formula  space group  case  functional  remark  result
LiTl<sub>2</sub>TiCl<sub>6</sub>  P-3m1, #164  (10-10) surface, slab thickness = 11.9 Å  HSE06  -  electron affinity 3.19 eV
NbCrP  P31m  As substituting for P (next to 6 Cr and 3 Nb), 1 in 9  PET-OMat-S (machine-learned potential)  -  substitution energy 1.30 eV
Co<sub>3</sub>Pt<sub>5</sub>  P4/mmm, #123  (110) surface, slab thickness = 5.7 Å  BEEF-vdW  doubtful: it includes the strain energy of another functional's geometry  surface energy 2.08 J/m²
Ti<sub>2</sub>NiAu  P4mm, #99  (110) surface, slab thickness = 11.1 Å  HISS  -  density of states within about 0.2 eV of the Fermi level 0.494 states/eV per atom
MgNbGa2  P4/mmm  -  r2SCAN+rVV10  -  density of states within about 0.4 eV of the Fermi level 0.470 states/eV per atom
TaVSi  P4/nmm  -  r2SCAN+SOC  -  formation energy -0.63 eV per atom
Ge<sub>2</sub>Bi<sub>3</sub>SbSe<sub>8</sub>  Pm, #6  -  r2SCAN+rVV10  -  volume 27.0 Å³ per atom
Ag2CuSnSe4(100) surface  I-42m  5.7 Å slab  HSE06  -  density of states within about 0.2 eV of the Fermi level 0.271 states/eV per atom
HfZr<sub>3</sub>Ta<sub>2</sub>N<sub>6</sub>  Cm, #8  S incorporated on the N sublattice (SN) (next to 2 Hf, 2 Ta and 2 Zr), 1/18 substitution  PBEsol  -  substitution energy 2.76 eV
Sr<sub>4</sub>PbSe<sub>5</sub>  I4/m, #87  neutral Pb on the Sr site (PbSr), 30-atom simulation cell, with respect to the elemental phases  r2SCAN+SOC  -  formation energy 3.68 eV
CsCu3S2  P-3m1  Cl substituting for S, 1 in 12  PBEsol  -  calculated widest gap near the Fermi level 0.851 eV; calculated gap between filled and empty levels 0.145 eV
TiSn<sub>4</sub>S<sub>2</sub>Se<sub>8</sub>  P3m1, #156  neutral S on the Se site (SSe) (site 4 of 8), 45-atom simulation cell, with respect to the elemental phases  rev-vdW-DF2  doubtful: it includes the strain energy of another functional's geometry  formation energy -0.33 eV
β1-Cu<sub>3</sub>Al  Fm-3m, #225  Zn incorporated on the Cu sublattice (ZnCu) (next to 8 Cu), dopant: Zn, 8.33%  r2SCAN  doubtful  density of states within about 0.4 eV of the Fermi level 0.291 states/eV per atom
ZrTiNb<sub>2</sub>Si<sub>8</sub>  C222, #21  -  r2SCAN  -  volume 14.9 Å³ per atom
Y<sub>5</sub>CuGa<sub>4</sub>  P4/mmm, #123  (101) surface, slab thickness = 3.4 Å  PBEsol  -  surface energy 1.40 J/m²
Sc<sub>2</sub>BiSbO<sub>8</sub>  Cmmm, #65  -  TM  -  electron effective mass 0.29 electron masses
NaNbRhIn  F-43m, #216  -  HSE06  -  volume 16.9 Å³ per atom
Ta<sub>2</sub>PdS<sub>6</sub>  C2/m, #12  N incorporated on the S sublattice (NS) (site 2 of 3), 1/18 substitution  r2SCAN  -  density of states within about 0.4 eV of the Fermi level 0.173 states/eV per atom
AuAg<sub>15</sub>In<sub>4</sub>  P4/mmm, #123  Ga incorporated on the In sublattice (GaIn) (site 2 of 2), 1/8 substitution  PET-MAD-S 1.6 (machine-learned potential)  -  substitution energy 0.28 eV
Sr<sub>2</sub>CoPtN  P4/mmm, #123  -  AM05  -  density of states within about 0.4 eV of the Fermi level 0.583 states/eV per atom
Sb2Se2Te  R-3m  Lu substituting for Sb, 1 in 14  r2SCAN+D3(BJ)  doubtful  lattice constant c 29.59 Å
ScS  P6<sub>3</sub>/mmc, #194  W incorporated on the Sc sublattice (WSc), 1/16 substitution  SOGGA  -  substitution energy 4.84 eV
Ru<sub>3</sub>RhCo<sub>3</sub>  R3m, #160  (11-20) surface, slab thickness = 3.9 Å  PBEsol  -  mean distance to the nearest neighbour 2.384 Å; distance between the film's outermost nuclei 2.523 Å; shortest distance between two atoms 2.211 Å
Zr<sub>4</sub>Pt<sub>2</sub>Pd<sub>2</sub>AlGa<sub>3</sub>  Imm2, #44  -  PBEsol  -  density of states within about 0.4 eV of the Fermi level 0.574 states/eV per atom; energy of mixing from Zr2PtPdGa2 and Zr2PtPdAl2 in the P-6m2 structure -4.237 meV/atom